First-principles data

Within PBE, the (010) surface of HfZrNbN3 (hafnium zirconium niobium nitride) [Imm2] (4.5 Å thick layer) (remark: doubtful) is found to have a density of states within about 0.2 eV of the Fermi level of 0.460 states/eV per atom.
Within r²SCAN, the (110) surface of CsCl-type FeTi (16.5 Å thick layer) is found to have a density of states within about 0.2 eV of the Fermi level of 0.478 states/eV per atom.
Within revPBE, a 2D sheet of FeSe (iron selenide) [P4/nmm] (2 monolayers) (remark: doubtful) is found to have a density of states within about 0.2 eV of the Fermi level of 0.744 states/eV per atom.
intermetallic Au3Cu [Pm-3m] was studied in PBEsol (remark: doubtful), where its density of states within about 0.2 eV of the Fermi level equals 0.319 states/eV per atom.
Within PBEsol, a (001) slab of intermetallic Co2Pd (parent-cubic {110} orientation, thickness of about 12 Å, with replacement of the outermost cobalt by manganese) is found to have a density of states within about 0.2 eV of the Fermi level of 0.909 states/eV per atom, a spin polarisation near the Fermi level of -68.06 % and a largest spin moment on one atom of 3.827 μB.
Within PBE, the (010) surface of MoW2GeSi5 [Fmm2] (6.8 Å thick layer) is found to have a density of states within about 0.2 eV of the Fermi level of 0.720 states/eV per atom.
Within r²SCAN, a 2D sheet of alpha-AgF2 (2 monolayers) is found to have a density of states within about 0.2 eV of the Fermi level of 0.488 states/eV per atom.
Within PBEsol, the (10-10) surface of HfMoP (hafnium molybdenum phosphide) [P-62m] (11.9 Å thick layer) (remark: doubtful) is found to have a density of states within about 0.2 eV of the Fermi level of 0.542 states/eV per atom.
Within AM05, the (110) surface of rock salt ZrN (4.8 Å thick layer) is found to have a density of states within about 0.2 eV of the Fermi level of 0.583 states/eV per atom.
CSi3 [P3m1] was studied in PBE, where its density of states within about 0.2 eV of the Fermi level equals 0.243 states/eV per atom and its mean Fermi velocity equals 5.575 10⁵ m/s.
Within PBE+D3, the (110) surface of intermetallic Li3Cd [Fm-3m] (7.0 Å thick layer) is found to have a density of states within about 0.2 eV of the Fermi level of 0.560 states/eV per atom.
Within PBE, the (001) surface of intermetallic AlCu [C2/m] (4.3 Å thick layer) is found to have a density of states within about 0.2 eV of the Fermi level of 0.410 states/eV per atom.
The (11-20) surface of NbMoN2 [P-6m2] (4.4 Å film) was studied in PBEsol, where its density of states within about 0.2 eV of the Fermi level equals 0.692 states/eV per atom.
The (010) surface of PdNiGe2 (palladium nickel germanide) [Pmc21] (6.0 Å thick layer) was studied in PBEsol, where its density of states within about 0.2 eV of the Fermi level equals 0.584 states/eV per atom.
L10 NiFe [P4/mmm] was studied in PBEsol, where its density of states within about 0.2 eV of the Fermi level equals 0.620 states/eV per atom, its mean Fermi velocity equals 4.495 10⁵ m/s, its spin polarisation near the Fermi level equals -34.44 % and its largest spin moment on one atom equals 2.558 μB. In experiments on Fe0.5Ni0.5 (alloy, Fm-3m), the ordered moment is 2.54 μB (single crystal, for Fe, 300 K, disordered, neutron scattering).
Within r²SCAN, the (100) surface of SrCu2Sb2 (strontium copper antimonide) [P4/nmm] (4.6 Å thick layer) (remark: doubtful) is found to have a density of states within about 0.2 eV of the Fermi level of 0.395 states/eV per atom.
Within PBE, the (110) surface of HfTaSi (hafnium tantalum silicide) [Fmmm] (8.9 Å thick layer) is found to have a density of states within about 0.2 eV of the Fermi level of 0.770 states/eV per atom.
B20 MnSi was studied in PW91, where its density of states within about 0.2 eV of the Fermi level equals 0.672 states/eV per atom, its spin polarisation near the Fermi level equals -35.01 % and its largest spin moment on one atom equals 0.913 μB. In the lab, MnSi (P213) shows an ordered moment of 0.4 μB (cubic B20, for Mn, helimagnetic ordered state).
The (001) surface of Ta3V2C5 (tantalum vanadium carbide) [Immm] (15.3 Å thick layer) was studied in PBE, where its density of states within about 0.2 eV of the Fermi level equals 0.536 states/eV per atom.
Within PBE, the (001) surface of face-centered cubic Tc (15.5 Å thick layer) is found to have a density of states within about 0.2 eV of the Fermi level of 1.163 states/eV per atom.
A 2D sheet of TiSSe [P3m1] (2 monolayers) was studied in r²SCAN, where its density of states within about 0.2 eV of the Fermi level equals 0.186 states/eV per atom.
The (001) surface of HfTi4N5 (hafnium titanium nitride) [Immm] (15.1 Å thick layer) was studied in PBEsol, where its density of states within about 0.2 eV of the Fermi level equals 0.449 states/eV per atom.
Within PBE, the (0001) surface of hcp Fe (3.8 Å thick layer) (remark: doubtful) is found to have a density of states within about 0.2 eV of the Fermi level of 2.053 states/eV per atom.
Within revPBE, the (001) surface of rock salt InN (7.0 Å thick layer) is found to have a density of states within about 0.2 eV of the Fermi level of 0.107 states/eV per atom.